Calculations on Zn₆Te₅S (space group Cm, no. 8) ((001) biaxial strain, ε = +1%) with PET-MAD-S 1.6+D3(BJ) (machine-learned potential) yield a lowest optical-branch frequency at the BZ center (negative for an imaginary mode) of 40.47 cm^-1. Calculations on MgAl₂SiO₆ (space group R3̄, no. 148) with SCAN+rVV10 yield a CBM effective mass of 0.40 m₀. With LDA, we obtain for Al₄P₃As (space group R3̄m, no. 166) (remark: doubtful: it includes the strain energy of another functional's geometry) a formation energy per atom of -0.35 eV/atom. Calculations on Ga₇NP₃Sb₃ (space group R3m, no. 160) with r2SCAN yield a density of states within about 0.4 eV of the Fermi energy of 0.105 states/eV per atom.